Computed values

formula & symmetry & system & functional & remark & result \\
\hline
α-cristobalite SiO2(101) with 4.9 NH2 per nm² & - & band of the antisymmetric deformation of CH3 bonded to C (mixed with the scissor of CH2 bonded to C and N; antisymmetric deformation of CH3 bonded to N; 7 modes per cell) at the reacting site after the step N-H* + Hf(NEtMe)4 → N-Hf(NEtMe)3* + HNEtMe, 1.6 nm² cell & r2SCAN+rVV10 & such values missed their lab check in r2SCAN+rVV10; one of several forms of this termination; the product may have lower forms & harmonic wavenumber (intensity-weighted mean) 1478 cm-1; harmonic wavenumber with D in place of H 1064 cm-1 \\
HfZrO4 & Pc & Al on Zr's site next to interstitial H, polar orthorhombic phase, Hf and Zr in alternate (001) planes, charge -2, C1 symmetry, local vibrational mode: the highest of 3 & PBEsol at r2SCAN's lattice & - & harmonic wavenumber (96-site cell, one k-point) 1436 cm-1 \\
clean Si(001)-(2×1) surface & - & band of the bend of SiH bonded to three Si (2 modes per cell) at the reacting site after the step Si2H6(g) → Si2H5* + H* (at the two atoms of one dimer (bare Si and bare Si)), in-plane cell area of 2.4 nm² & rev-vdW-DF2 & the product may have lower forms & harmonic wavenumber (intensity-weighted mean) 593 cm-1 \\
beta-Si₃N₄ & - & C–Ge defect pair (CSi–GeSi), charge -1, C1 symmetry, local vibrational mode: the only one found about its light atoms, mostly of atoms other than the defect's C, in a phonon gap & RPBE at r2SCAN's lattice & its lab check passed, but had no case like this; the defect has a further local mode, which wasn't calculated & harmonic wavenumber 806 cm-1 \\
hydroxylated m-HfO₂(1̄11) with 2.3 terminal and 2.3 bridging OH groups per nm² & - & band of the rock of CH3 bonded to Si (the higher in wavenumber of 2 such; 3 modes per cell) at the reacting site after the step O-H* + SiMe2(NMe2)2 → O-SiMe2(NMe2)* + HNMe2, in-plane cell area of 1.3 nm² & rev-vdW-DF2 & such values missed their lab check in r2SCAN+rVV10; the product may have lower forms & harmonic wavenumber (intensity-weighted mean) 798 cm-1 \\
wurtzite GaN & - & Al–H defect pair (Al_Ga–Hᵢ), charge -1, Cs symmetry, local vibrational mode: the 2nd highest of 6 & PBEsol at r2SCAN's lattice & - & harmonic wavenumber 1420 cm-1 \\
bixbyite In₂O₃ & Ia3̄ & F–H defect pair (Fᵢ–Hᵢ), charge 0, C1 symmetry, local vibrational mode: the 5th highest of 6, mostly of atoms other than the defect's H and F & r2SCAN & its lab check passed, but had no case like this; may lie within the host's longitudinal optical band & harmonic wavenumber 655 cm-1; harmonic wavenumber (¹⁸O in place of ¹⁶O at an O 2.51 Å from the defect's F) 641 cm-1 \\
cubic GaP & - & P interstitial (Pᵢ), charge +1, Cs symmetry, local vibrational mode: the 6th highest of 6 found about its light atoms, mostly of atoms other than the defect's P, in a phonon gap & r2SCAN & its lab check passed, but had no case like this; further local modes may be missing & harmonic wavenumber 302 cm-1 \\
α-Al2O3 & R-3c & C on Al's site next to Cl on O's site, charge +2, C1 symmetry, local vibrational mode: the highest of 3, mainly a stretch of O-C & RPBE at r2SCAN's lattice & its lab check passed, but had no case like this & harmonic wavenumber 1447 cm-1 \\
NH₂/H-terminated AlN(101̄0) (one NH₂ on each surface Al, one H on each surface N) & - & band of the symmetric N-H stretch of weakly hydrogen-bonded NH2 bonded to Al (6 modes per cell) at the reacting site before the step N-H* + MoO2Cl2 → N-MoO2Cl* + HCl, in-plane cell area of 0.9 nm² & PBEsol & - & harmonic wavenumber (intensity-weighted mean) 3304 cm-1 \\
OH-terminated monoclinic ZrO₂(1̄11) (4.5 bridging OH nm⁻²) & - & band of the Si-O stretch of O bonded to Si and two Zr (mixed with the skeletal bend at Si bonded to three C and O; one mode per cell) at the reacting site after the step O-H* + SiMe3(NMe2) → O-SiMe3* + HNMe2, in-plane cell area of 1.3 nm² & r2SCAN+rVV10 & such values missed their lab check in r2SCAN+rVV10; the product may have lower forms & harmonic wavenumber 903 cm-1; harmonic wavenumber with D in place of H 888 cm-1 \\
4H-SiC & - & Ti–C defect pair (Ti_Si–Cᵢ), 4H polytype, charge -2, Cs symmetry, local vibrational mode: the highest of 2, mainly a stretch of C-C & HSE06 at r2SCAN's lattice & - & harmonic wavenumber 1365 cm-1 \\
β-Ga₂O₃ & C2/m & O–O defect pair (Oᵢ–Oᵢ), charge -2, Ci symmetry, local vibrational mode: the only one, mainly a stretch of O-O & HSE06 at r2SCAN's lattice & its lab check passed, but had no case like this & harmonic wavenumber 1124 cm-1 \\